Calculated properties

Within DD-r²SCAN, a Zr substitutional on Si next to a S substitutional on O in alpha-quartz SiO2 in P3221 (in its lowest form at each charge) (remark: not checked against measurements) is found to have a (+1/0) donor level above the valence band of 4.03 eV, a pressure derivative of the (+1/0) level position above the valence-band maximum of 93 meV/GPa and a pressure coefficient of the energy separation from the (+1/0) level up to the CBM of 36 meV/GPa.
A P self-interstitial in zinc-blende GaP (net spin 1 μB at charge 0 and 0 μB at charge -1) was studied in r2SCAN (remark: this method missed its lab check), where its (0/-1) acceptor level above the valence band equals 1.00 eV and its (0/-1) acceptor level below the conduction band equals 0.85 eV.
Within HSE06, a F substitutional on O next to a C substitutional on O in corundum (Al2O3) (in its lowest form at each charge) (remark: the pair may not be bound; the spin is unsure; its two charges lie on unlike sites or axes; not checked against measurements) is found to have a (+2/+1) double donor level above the valence band of 2.59 eV, a pressure derivative of the (+2/+1) level position above the valence-band maximum of -7 meV/GPa and a pressure coefficient of the energy separation from the (+2/+1) level up to the CBM of 58 meV/GPa.
an additional tantalum atom in the amorphous Si3N4 matrix (mean over cells' lowest sites) was studied in HSE06 on r²SCAN geometries (remark: not checked against measurements; a learned potential made the glass; the guest binds to a flaw of the glass in some cells; charge or spin leaves the guest in some cells), where its (+1/0) donor level above the valence band equals 2.47 eV.
A Ca substitutional on Te in paratellurite (TeO2) was studied in r²SCAN with HSE06 band edges (remark: the host's gap may be too narrow; the carriers probably lie mostly on the host's atoms), where its (0/-2) transition level above the valence band equals 1.26 eV and its (0/-2) transition level below the conduction band equals 2.91 eV.
Within r²SCAN with HSE06 band edges + a polaron self-interaction correction, an Er substitutional on Ta in LiNbO3-type LiTaO3 (remark: the host's gap is unsure; the carriers probably lie mostly on the host's atoms; 4f levels left out) is found to have a (+2/-1) transition level above the valence band of 1.14 eV, a (+2/-1) transition level below the conduction band of 4.30 eV, a (-1/-2) double acceptor level above the valence band of 1.33 eV and a (-1/-2) double acceptor level below the conduction band of 4.11 eV.
Within HISS, a N vacancy next to a Ge substitutional on Al in w-AlN (net spin 1 μB at charge -1 and 0 μB at charge -2, in a metastable form at charge -1) (remark: one charge is never the lowest (negative U); this method missed its lab check) is found to have a (-1/-2) double acceptor level above the valence band of 4.61 eV and a (-1/-2) double acceptor level below the conduction band of 2.01 eV.
A Ce substitutional on Hf in Hf1 O4 Zr1 in P21 (an ordered alloy) was studied in r²SCAN with HSE06 band edges (remark: less sure for a partly filled d or f shell; the host's gap may be too narrow; not checked against measurements), where its (0/-1) acceptor level above the valence band equals 3.70 eV and its (0/-1) acceptor level below the conduction band equals 2.00 eV.
A C vacancy next to a B substitutional on C in 4H-SiC (on the quasi-cubic site of C and the quasi-cubic site of C, net spin 0 μB at charge +1 and 1 μB at charge 0) was studied in r2SCAN (remark: this method missed its lab check), where its (+1/0) donor level above the valence band equals 1.51 eV and its (+1/0) donor level below the conduction band equals 1.10 eV.
Interstitial H in InAl3As4 in P-43m (an ordered alloy) was studied in G0W0@r²SCAN + r²SCAN relaxation energies (remark: a lower state may be missing; not converged with the cell's size; not checked against measurements), where its (+1/-1) transition level above the valence band equals 1.05 eV.
Within HSE06, a substitutional Pd dopant in diamond (C) (net spin 3 μB at charge -1 and 2 μB at charge -2) is found to have a (-1/-2) double acceptor level above the valence band of 5.12 eV and a (-1/-2) double acceptor level below the conduction band of 0.17 eV.
Within HSE06, Cd on Ga's site next to Cd on Ga's site in wurtzite GaN in P63mc (in its lowest form at each charge) (remark: not checked against measurements) is found to have a (0/-1) acceptor level above the valence band of 0.46 eV, a pressure derivative of the (0/-1) level position above the valence-band maximum of 1 meV/GPa and a pressure coefficient of the energy separation from the (0/-1) level up to the CBM of 37 meV/GPa.
Within r²SCAN with HSE06 band edges, interstitial Ru in MgAl2O4 spinel in Fd-3m (remark: a lower state may be missing; less sure for a partly filled d or f shell; an unsure finite-size correction; the host's gap may be too narrow) is found to have a (+3/+2) triple donor level above the valence band of 2.69 eV and a (+3/+2) triple donor level below the conduction band of 4.49 eV.
A Zr substitutional on Ga next to a Li substitutional on Ga in monoclinic Ga2O3 (in its lowest form at each charge) was studied in r2SCAN (remark: its two charges lie on unlike sites or axes; one charge would lose its carrier to a band; not checked against measurements), where its (+1/0) donor level above the valence band equals -0.06 eV, its pressure derivative of the (+1/0) level position above the valence-band maximum equals -12 meV/GPa and its pressure coefficient of the energy separation from the (+1/0) level up to the CBM equals 57 meV/GPa.
Within PBEsol on r²SCAN geometries, an extra W atom in hydrogenated amorphous silicon carbide (SiC:H) with 42% H (mean over cells' lowest sites) (remark: not checked against measurements; the glass is a bond-switching model; an electronic state is unsure; inside a band) is found to have a (+2/+1) double donor level above the valence band of -0.19 eV.
Within HSE06 on r²SCAN geometries, an additional germanium atom in the amorphous La2O3 matrix (mean over cells' lowest sites) (remark: not checked against measurements; a learned potential made the glass; this method may prefer other sites) is found to have a (+4/+2) transition level above the valence band of 2.35 eV.
Within DD-r²SCAN, C on O's site next to Y on Zr's site in monoclinic ZrO2 in P21/c (in its lowest form at each charge) (remark: not checked against measurements) is found to have a (+2/0) transition level above the valence band of 3.55 eV, a pressure derivative of the (+2/0) level position above the valence-band maximum of 26 meV/GPa and a pressure coefficient of the energy separation from the (+2/0) level up to the CBM of -24 meV/GPa.
A Li substitutional on Sc in Al7 N8 Sc1 in Cm (an ordered alloy) was studied in DD-RSH-CAM (remark: the carriers may be the host's own; a charge may not be stable), where its (+4/+3) transition level above the valence band equals 0.41 eV, its (+4/+3) transition level below the conduction band equals 5.59 eV, its (+3/+1) transition level above the valence band equals 0.92 eV, its (+3/+1) transition level below the conduction band equals 5.09 eV, its (+1/0) donor level above the valence band equals 1.36 eV and its (+1/0) donor level below the conduction band equals 4.65 eV.
an adatom of In on free-standing monolayer 1T-SnSe2 was studied in r²SCAN+rVV10 with spin–orbit coupling (remark: a shallow level, mostly set by the cell's size; depends on the cell's size; such values missed their lab check), where its (+1/0) donor level above the valence band equals 0.73 eV, its (+1/0) donor level below the conduction band equals 0.34 eV and its charge-state transition energy E(+1/0) on the absolute vacuum scale equals -5.56 eV.
Within HSE06, Fe on Al's site in Al4Sb3As in P-43m (an ordered alloy) (remark: spin-orbit coupling matters here, and is left out; less sure for a partly filled d or f shell; this method missed its lab check) is found to have a (0/-1) acceptor level above the valence band of 0.37 eV and a (0/-1) acceptor level below the conduction band of 1.05 eV.
Within HSE06 + a hydrogenic model with r²SCAN's band mass, an Ag interstitial defect in galena (PbS) (remark: a lower state may be missing; spin-orbit coupling matters here, and is left out; less sure for a partly filled d or f shell; this method missed its lab check) is found to have a (+1/0) donor level above the valence band of 0.80 eV and a (+1/0) donor level below the conduction band of 0.00 eV.
Within r2SCAN, an extra Mo atom in amorphous Y2O3 (mean over cells' lowest sites) (remark: not checked against measurements; a learned potential made the glass; an electronic state is unsure) is found to have a (+3/+2) triple donor level above the valence band of 2.81 eV and a (+2/+1) double donor level above the valence band of 2.95 eV.
Within DD-RSH-CAM, a Zn interstitial defect in zircon-type ZrSiO4 (remark: a lower state may be missing; this method missed its lab check) is found to have a (+2/+1) double donor level above the valence band of 6.03 eV, a (+2/+1) double donor level below the conduction band of 1.97 eV, a (+1/0) donor level above the valence band of 6.83 eV and a (+1/0) donor level below the conduction band of 1.17 eV.
Within HSE06, a N substitutional on O next to a Ga substitutional on In in bixbyite In2O3 (in its lowest form at each charge) (remark: its two charges lie on unlike sites or axes; not checked against measurements) is found to have a (+1/0) donor level above the valence band of 1.95 eV, a pressure derivative of the (+1/0) level position above the valence-band maximum of -10 meV/GPa and a pressure coefficient of the energy separation from the (+1/0) level up to the CBM of 47 meV/GPa.